PBEsol+D3 run on Sr2NaKBr6 in R3, No. 146 finished: volume = 33.9 Å³ per atom
r2SCAN run on In2GaZr5 in I4/mcm, No. 140 finished: volume = 21.7 Å³ per atom
PBEsol+D3 run on In2Zn2O5 in R3m, No. 160 finished: volume = 12.9 Å³ per atom
PET-OMat-S (machine-learned potential) run on Au2Al in Pnma finished: volume = 16.9 Å³ per atom
PBEsol run on ZnSb2 in P2_1/c, No. 14 finished: volume = 30.4 Å³ per atom
MACE-MPA-0 (machine-learned potential) run on Zr12O3N in P312, No. 149 finished: volume = 18.2 Å³ per atom
HSE06 run on CdLiCsO2 in C2/m, No. 12 finished: volume = 17.5 Å³ per atom
PBEsol run on Zr2Zn3 in Fdd2 finished: volume = 17.2 Å³ per atom